TiO2 in the rutile structure with Sr on 1 of the Ti sites and F on 2 of the O sites in 8 formula units, stress-free Imm2 phase, lowest-energy configuration sampled / r2SCAN+rVV10 (remark: not checked against measurements) / effective number of neighbours coordinating strontium: 5.6 / maximum strontium offset with respect to its site in the ideal structure: 0.44 angstrom / maximum oxygen offset with respect to its site in the ideal structure: 0.49 angstrom / maximum fluorine offset with respect to its site in the ideal structure: 0.33 angstrom
perovskite cell of 4 SrTiO3 units with 1 of its strontium atoms replaced by barium, (001) film clamped to the lattice of SrRuO3, space group Pm / r2SCAN+rVV10 (remark: not checked against measurements; for one orientation of the dopants) / effective number of neighbours coordinating strontium: 11.9 / maximum strontium offset with respect to its site in the ideal structure: 0.08 angstrom / average length of the bonds to titanium: 1.951 angstrom / minimum first-shell bond length R_min of Ti: 1.865 angstrom / effective number of neighbours coordinating titanium: 5.8 / maximum titanium offset with respect to its site in the ideal structure: 0.11 angstrom
Hf0.75Zr0.25O2:Sr (Pca2₁, 3.12% cation-site substitution, 1.56% of O sites vacant for charge balance), zero pressure, one Hf23Zr8SrO63 SQS / r2SCAN+rVV10 / effective number of nearest neighbors of Sr: 6.3 / average bond distance of Sr to its bonded neighbors: 2.438 angstrom / effective number of nearest neighbors of Hf: 6.7 / average bond distance of Hf to its bonded neighbors: 2.131 angstrom / effective number of nearest neighbors of Zr: 6.5 / average bond distance of Zr to its bonded neighbors: 2.136 angstrom
antipolar Pbca-Hf0.5Zr0.5O2 with 6.25% of the host cations replaced by strontium and 3.12% of the oxygen sites left vacant to compensate, zero pressure, one Hf15Zr15Sr2O62 SQS / r2SCAN+rVV10 / effective number of nearest neighbors of Sr: 6.0 / average bond distance of Sr to its bonded neighbors: 2.463 angstrom / effective number of nearest neighbors of Hf: 6.6 / average bond distance of Hf to its bonded neighbors: 2.124 angstrom / effective number of nearest neighbors of Zr: 6.5 / average bond distance of Zr to its bonded neighbors: 2.142 angstrom
monoclinic (P21/c) HfO2 with Sr on 9.38% of the cation sites and compensating vacancies on 4.69% of the O sites, stress-free, one quasi-random Hf29Sr3O61 cell / r2SCAN+rVV10 / effective number of nearest neighbors of Sr: 6.4 / average bond distance of Sr to its bonded neighbors: 2.421 angstrom / effective number of nearest neighbors of Hf: 6.4 / average bond distance of Hf to its bonded neighbors: 2.117 angstrom / effective number of nearest neighbors of O: 3.3 / average bond distance of O to its bonded neighbors: 2.126 angstrom
ZrO2:Sr (Pca2₁, 6.25% cation-site substitution, 3.12% of O sites vacant for charge balance), zero pressure, one Zr30Sr2O62 SQS / r2SCAN+rVV10 / effective number of nearest neighbors of Sr: 6.2 / average bond distance of Sr to its bonded neighbors: 2.456 angstrom / effective number of nearest neighbors of Zr: 6.5 / average bond distance of Zr to its bonded neighbors: 2.139 angstrom / effective number of nearest neighbors of O: 3.3 / average bond distance of O to its bonded neighbors: 2.142 angstrom
perovskite SrTiO3 with 3 Ba for Sr in 4 formula units, lowest arrangement found, (001) film at +1% biaxial strain, space group Pmm2 / r2SCAN+rVV10 (remark: not checked against measurements; for one orientation of the dopants) / effective number of neighbours coordinating strontium: 11.6 / maximum strontium offset with respect to its site in the ideal structure: 0.15 angstrom / average length of the bonds to titanium: 1.951 angstrom / minimum first-shell bond length R_min of Ti: 1.862 angstrom / effective number of neighbours coordinating titanium: 5.3 / maximum titanium offset with respect to its site in the ideal structure: 0.18 angstrom
Hf0.5Zr0.5O2:Sr (Pca2₁, 6.25% cation-site substitution, 3.12% of O sites vacant for charge balance), (111) layer biaxially strained by 0%, one Hf15Zr15Sr2O62 quasirandom cell, no configurational averaging / r2SCAN+rVV10 / effective number of nearest neighbors of Sr: 6.2 / average bond distance of Sr to its bonded neighbors: 2.453 angstrom / effective number of nearest neighbors of Hf: 6.6 / average bond distance of Hf to its bonded neighbors: 2.126 angstrom / effective number of nearest neighbors of Zr: 6.4 / average bond distance of Zr to its bonded neighbors: 2.138 angstrom
antipolar orthorhombic (Pbca) HfO2 with Sr on 3.12% of the cation sites and compensating vacancies on 1.56% of the O sites, clamped to the polar phase's (111) plane at 0% biaxial strain, in its own lowest orientation, one quasi-random Hf31SrO63 cell / r2SCAN+rVV10 / effective number of nearest neighbors of Sr: 6.3 / average bond distance of Sr to its bonded neighbors: 2.459 angstrom / effective number of nearest neighbors of Hf: 6.7 / average bond distance of Hf to its bonded neighbors: 2.130 angstrom / effective number of nearest neighbors of O: 3.4 / average bond distance of O to its bonded neighbors: 2.131 angstrom
perovskite cell of 8 SrHfO3 units with 2 of its strontium atoms replaced by calcium, single stress-free SQS cell, P21/m / r2SCAN+rVV10 (remark: not checked against measurements) / effective number of neighbours coordinating strontium: 7.8 / maximum strontium offset with respect to its site in the ideal structure: 0.21 angstrom / average length of the bonds to hafnium: 2.079 angstrom / minimum first-shell bond length R_min of Hf: 2.059 angstrom / effective number of neighbours coordinating hafnium: 6 / maximum hafnium offset with respect to its site in the ideal structure: 0.04 angstrom
ZrO2:Sr (Pca2₁, 3.12% cation-site substitution, 1.56% of O sites vacant for charge balance), ε_xx = ε_yy = 0% referred to the polar phase's (111) plane, this phase's own lowest-energy orientation, one SQS realization, Zr31SrO63 / r2SCAN+rVV10 / effective number of nearest neighbors of Sr: 6.3 / average bond distance of Sr to its bonded neighbors: 2.443 angstrom / effective number of nearest neighbors of Zr: 6.6 / average bond distance of Zr to its bonded neighbors: 2.143 angstrom / effective number of nearest neighbors of O: 3.3 / average bond distance of O to its bonded neighbors: 2.144 angstrom
perovskite cell of 8 SrTiO3 units with 2 of its strontium atoms replaced by calcium, one quasi-random cell, stress-free, space group Pmm2 / r2SCAN+rVV10 (remark: not checked against measurements) / effective number of neighbours coordinating strontium: 10.7 / maximum strontium offset with respect to its site in the ideal structure: 0.13 angstrom / average length of the bonds to titanium: 1.947 angstrom / minimum first-shell bond length R_min of Ti: 1.865 angstrom / effective number of neighbours coordinating titanium: 5.8 / maximum titanium offset with respect to its site in the ideal structure: 0.10 angstrom